Simulation summary

hexagonal CdZnSSe (P6_3mc), biaxially strained by +1% in the (10-10) plane by Stillinger-Weber (force field) => strain energy E_s 1.989 meV per atom, direction-averaged in-plane stress σ_ip (positive for tension) 1.345 GPa
monoclinic Bi7PS12 (Pm) by GW (G₀W₀@PBEsol) => calculated min. direct gap 1.227 eV